Computed values

Task: estimate the r²SCAN result for a Sn-on-In substitution neighboring a Ga vacancy in indium gallium zinc oxide (P2/m) (Ga and Zn ordered in rows, charge -2, on the In site with 6 O at 2.17 to 2.23 Å, atom: Sn with 6 O at 2.03 to 2.16 Å, part of the defect).
Answer: QTAIM atomic charge of Sn in the ground state 2.47 e

Q: What does LAK on r2SCAN geometries give for a Ga atom (neighbours O at 1.84, 1.87 and 1.91 Å; nearest metal Ga at 3.04 Å; 1.8 Å from the defect) with the most spin in its sphere at an O vacancy (charge +1; the missing O was bonded to 1 In, 2 Ga and 1 Zn; nearest metals Ga at 1.8 Å, In at 1.9 Å, Ga at 2.5 Å, Zn at 2.6 Å and Ga at 3.8 Å) in amorphous In-Ga-Zn-O (In:Ga:Zn = 1:2:1) (remark: not checked against measurements; a learned potential made the glass; the isotropic part lacks core polarization; this form is never the stable one in HSE06)?
A: The A_iso(⁶⁹Ga) is 1559 MHz, the ⁶⁹Ga principal hyperfine coupling (smallest in magnitude) is 1497 MHz, the intermediate-magnitude principal value of the ⁶⁹Ga hyperfine tensor is 1501 MHz and the largest-magnitude principal value of the ⁶⁹Ga hyperfine tensor is 1680 MHz.

Task: estimate the rev-vdW-DF2 result for an ordered monolayer of the alkyne C20H38 (R-C≡CH → RCC* + ½ H2, R = octadecyl) on bare W(110) (3.54 molecules per nm², 1 per cell) (remark: this kind of calculation missed its lab check; such changes were mostly too negative).
Answer: change in work function after coating (Δφ) -1.08 eV

Task: estimate the LAK on r2SCAN geometries result for an O atom (bonded to 2 In and 1 Ga; to 2 In and 2 Ga without the defect; 2.08 Å from the defect) at an O vacancy holding one H (charge -1; as H on metal; the missing O was bonded to 2 In and 1 Ga; nearest metals In at 1.4 Å, In at 1.9 Å, Ga at 2.2 Å, In at 3.4 Å and In at 3.4 Å) in amorphous In-Ga oxide (In:Ga = 2:1) (remark: such values missed their lab check; a learned potential made the glass; metals trap two of the electrons, and in HSE06 such forms are almost never as stable as charge +1).
Answer: nuclear quadrupole coupling constant C_Q of ¹⁷O 4.25 MHz

Task: estimate the LAK result for BaPtP (P2₁3) (relaxed using the r2SCAN functional).
Answer: product of bulk resistivity and electron mean free path, ρ₀λ, for constant mean free path 54.3 ×10⁻¹⁶ Ω m²

Q: What does r2SCAN on r2SCAN+rVV10 geometries give for the reaction Hf-O + HCl → Hf-Cl + H-O of one molecule with one Hf-O bond in amorphous phase of HfSiO₄ (attack on Hf bonded to 6 O, cleaving one 1.95 Å bond to O that bridges 2 Hf at 107°, site chosen for low product energy) (remark: the same calculation in r2SCAN+rVV10 missed its lab check on reaction energies; a learned potential made the glass; other bonds change too; the search is unsure in glasses with a metal; the molecule splits at another bond first; the attacked bond doesn't fully break)?
A: The reaction energy relative to the gas-phase molecule and the pristine glass (negative = exothermic) is -1.11 eV.

Q: What does r2SCAN+rVV10 give for Sb-doped monoclinic Hf₀.₅Zr₀.₅O₂ (P21/c) with Sb on 6.25% of cation sites and charge-compensating vacancies on 1.56% of O sites (fully relaxed Hf₁₅Zr₁₅Sb₂O₆₃ supercell, one special quasi-random structure)?
A: The effective coordination number of antimony is 4.7, the average bond length of Sb is 2.153 Å, the effective coordination number of hafnium is 6.7, the average bond length of Hf is 2.129 Å, the effective coordination number of zirconium is 6.6 and the average bond length of Zr is 2.139 Å.

Q: What does RPBE//rev-vdW-DF2 give for ligand dissociation Rh(CH₃CH(CH₂)CH₃)* → Rh* + CH₃CH(CH₂)CH₃* on the mixed Al/Rh-terminated (110) face of RhAl (remark: this method puts whole depositions too far uphill)?
A: The surface reaction energy ΔE, each adsorbate in its own cell is 0.51 eV.

Task: estimate the r²SCAN result for a Pt-on-Hf substitution in hafnium zirconate (Pc) (M_tot = 0 μ_B at q = -2, M_tot = 1 μ_B at q = -3, metastable state at q = -3) (remark: one charge is never the lowest (negative U); such values missed their lab check).
Answer: reorganisation energy λ for q = -2, starting at the q = -3 equilibrium geometry 1.36 eV, Huang–Rhys factor in charge state -2, starting from the geometry of charge state -3 28, effective mode energy in charge state -2, one-dimensional -2/-3 configuration coordinate 44 meV and effective mode energy in charge state -3, one-dimensional -2/-3 configuration coordinate 36 meV

Q: What does r2SCAN with spin–orbit coupling give for RuAl₆ (Cmcm) (at the r2SCAN equilibrium geometry, lattice constants ordered b < a < c)?
A: The ballistic conductance per unit area across the (001) plane is 0.316 ×10¹⁵ S/m², the ballistic conductance per unit area across the (100) plane is 0.161 ×10¹⁵ S/m², the ballistic conductance per unit area across the (010) plane is 0.374 ×10¹⁵ S/m², the ballistic conductance per unit area across the (110) plane is 0.305 ×10¹⁵ S/m², the ballistic conductance per unit area across the (101) plane is 0.250 ×10¹⁵ S/m² and the ballistic conductance per unit area across the (011) plane is 0.368 ×10¹⁵ S/m².

Q: What does harmonic transition-state theory on RPBE//rev-vdW-DF2 give for the surface reaction Ti(NH)Br₃_ads → Ti(NH)Br₂_ads + Br_ads on TiN(100), N/Ti termination?
A: The base-10 logarithm of the forward reaction rate constant in s⁻¹ at 200 °C is 6.8, the base-10 logarithm of the forward reaction rate constant in s⁻¹ at 300 °C is 7.9, the base-10 logarithm of the forward reaction rate constant in s⁻¹ at 400 °C is 8.6 and the log10 kb (s⁻¹ per site, unit coverages) at 300 °C is 8.4.

Task: estimate the HSE result for the N interstitial in cubic dysprosium sesquioxide (remark: a lower state may be missing; a further charge may be stable; this method missed its lab check).
Answer: highest stable charge state 3 e

Task: estimate the transition-state theory on HSE06-D3(BJ)//r2SCAN+rVV10 result for the reaction O-H* + HfCp(NMe2)3 → O-Hf(NMe2)3* + CpH (HfCp(NMe2)3 = (cyclopentadienyl)tris(dimethylamido)hafnium) on model SiOCH: methylated a-SiO₂, 2.8 Si-CH₃ nm⁻², 1.4 OH nm⁻² (supercell area 1.45 nm², p_gas = 10 Pa) (remark: r2SCAN+rVV10 missed its lab check on sticking probabilities; one patch of a glass that a learned potential made; the slab may have a lower form; with estimated vibrations).
Answer: log10 of the net rate per site in s⁻¹ at 150 °C, ignoring competing reactions -4.7, log10 of the net rate per site in s⁻¹ at 250 °C, ignoring competing reactions -4.4, log10 of the net rate per site in s⁻¹ at 350 °C, ignoring competing reactions -4.2 and log10 of the net rate per site in s⁻¹ at 450 °C, ignoring competing reactions -4.0

Q: What does GGA-PBEsol give for interstitial H at the coincidence interface of tetragonal MoSi2(110) with Ti(0001) (one solute atom per 0.71 nm², matched at 4:9 surface cells, rotated by 0.1°, Ti strained by 2.8% and 2.5%) (remark: not checked against measurements; an idealized interface, with no sites tried inside the Ti)?
A: The interstitial segregation energy from bulk MoSi₂ at the lowest-energy segregation site (negative if exothermic) is -1.77 eV.

Q: What does HSE06-D3(BJ)//r2SCAN+rVV10 give for the etch step (*Si)SiH2Cl + HF(g) → *SiH + SiH2ClF(g) (HF breaking the last Si-Si back bond) on Si(111) with every top Si atom bearing a single H (simulation cell with a 1.15 nm² cross-section parallel to the surface) (remark: r2SCAN+rVV10 missed its lab check on barriers)?
A: The barrier height measured from the adsorbed state is 1.66 eV, the TS energy relative to separated reactants is 1.43 eV and the transition-state energy relative to the adsorbed products is 2.47 eV.

Task: estimate the transition-state theory on optB88-vdW//r2SCAN+rVV10 result for the reaction NH2* + aniline → NHPh* + NH3 on amorphous Si₂N₂O (1.7 NH₂/nm², 3.4 OH/nm², 3.4 NH/nm²) (supercell area 1.18 nm², p_gas = 10 Pa) (remark: r2SCAN+rVV10 missed its lab check on sticking probabilities; a lower path may exist; its edge-sharing tetrahedra may be unusually reactive; one patch of a glass that a learned potential made; the slab has a lower form).
Answer: log10 of the net rate per site in s⁻¹ at 150 °C, ignoring competing reactions -10.2, log10 of the net rate per site in s⁻¹ at 250 °C, ignoring competing reactions -8.6, log10 of the net rate per site in s⁻¹ at 350 °C, ignoring competing reactions -7.5 and log10 of the net rate per site in s⁻¹ at 450 °C, ignoring competing reactions -6.6

Q: What does r2SCAN with HSE06 band edges give for Cu on Zr's site in ZrO2 (Pca21) (remark: less sure for a partly filled d or f shell; the host's gap may be too narrow; this method missed its lab check)?
A: The E(+/3+) - E_VBM is 0.84 eV, the E_CBM - E(+/3+) is 4.65 eV, the E(-/+) - E_VBM is 1.15 eV, the E_CBM - E(-/+) is 4.35 eV, the E(2-/-) - E_VBM is 1.91 eV and the E_CBM - E(2-/-) is 3.58 eV.

Q: What does transition-state theory on rev-vdW-DF2//r2SCAN+rVV10 give for the reaction HfCp2Cl2 → Hf(C5H5)2Cl* + Cl* (HfCp2Cl2 = dichlorobis(cyclopentadienyl)hafnium) at a full inhibitor layer of (dimethylamino)trimethylsilane (bound by SiMe3(NMe2) → SiC5H14N* + ½ H2; 1.9 per nm²), less one molecule per cell, on bare Ru(0001) (1.57 nm² cell, gas at 10 Pa) (remark: not checked against measurements; from a constrained structure, not a true saddle; with estimated vibrations)?
A: The Arrhenius activation energy for reaction from the adsorbed state (250 °C) is 0.55 eV, the log10 of the rate constant from the adsorbed state in s⁻¹ at 250 °C is 7.8, the log10 kr (reverse reaction, kr in s⁻¹) at 250 °C is 7.7 and the base-10 logarithm of the per-site forward rate in s⁻¹ at 250 °C, assuming no reverse reaction is 4.1.

Task: estimate the HSE result for a Si vacancy in 3C-carborundum (charge-state-specific ground-state geometry) (remark: the same atoms are lower as another defect; the spin is unsure; not checked against measurements).
Answer: defect level E(+1/0) − Ev, hydrostatic strain with ΔV/V₀ = -1.5% 0.093 eV, defect level E(+1/0) − Ev, hydrostatic strain with ΔV/V₀ = +1.5% 0.083 eV, Ev-referenced +1/0 charge-state transition energy at -2% biaxial strain in the (001) plane, most favourable orientation 0.004 eV, ε(+1/0) − E_VBM for the lowest-energy orientation under [110] uniaxial stress at -1% strain 0.035 eV and ε(+1/0) − E_VBM for the lowest-energy orientation under [110] uniaxial stress at +1% strain 0.059 eV

Q: What does PBE0-D3(BJ)//ωB97X-D3(BJ) give for the gas-phase dissociative ionization e⁻ + SnMe3(NH2) → SnMe2(NH2) + CH3⁺ + 2 e⁻ (remark: not checked against measurements)?
A: The thermodynamic energy threshold E_thr at 0 K is 12.75 eV.

Task: estimate the GGA-PBEsol result for wurtzite AlN doped with 8.33% B on the cation sites ((0001) film, in-plane biaxial strain -2%, a single quasi-random Al₄₄B₄N₄₈ configuration) (remark: the same calculation in r2SCAN+rVV10 missed its lab check).
Answer: ordinary component of the high-frequency dielectric tensor, E ⊥ c 4.57 and high-frequency dielectric constant parallel to the c axis 4.85

Task: estimate the rev-vdW-DF2 result for H atom transfer from adsorbed CH₃NCCH₂ to the Si-terminated NiSi₂(111) surface, leaving CH₂CNCH₂* (remark: this method missed its lab check).
Answer: activation energy (Ea) relative to the adsorbed reactant state 1.15 eV and saddle-point energy with respect to the gaseous reactant -0.98 eV

Q: What does r²SCAN give for Ge on Y's site next to N on O's site in cubic Y2O3 (Ia-3) (charge +4, C1 symmetry, atom: the defect's N, with 2 O, 1 Ge and 2 Y as neighbours)?
A: The single-atom spring constant k_max along the stiffest direction with all other atoms clamped is 31.4 eV/Å², the self-force constant along the middle principal axis with the rest of the lattice frozen is 17.8 eV/Å² and the self-force constant along the softest principal axis with the rest of the lattice frozen is 13.7 eV/Å².

Task: estimate the LC-ωPBE-D3(BJ)/SMD//B3LYP-D4 result for the Si etch reaction in which HF₂⁻(aq) accompanied by NH₄⁺(aq) cleaves the Si-Si bond of the model cluster Si(SiH₃)F₂-SiH₃ (3 extra explicit H2O, [preassociated etchant] = 1 M, associative mechanism) (remark: this method missed its lab check; the change with temperature is unreliable; rough, as its top isn't a saddle; B3LYP-D4 and ωB97M-V disagree, so the saddle may be misplaced).
Answer: log10 of the Eyring rate constant per bond (s⁻¹) at 80 °C and 1 M preassociated etchant -1.2